1. stannite Cu₂CdSiTe₄(001) surface: r2SCAN+rVV10 surface energy 0.45 J/m2
2. Ba₉Sr₂Si₄O₁₉ in I4mm: r2SCAN meta-GGA net magnetization 0.00 μB/atom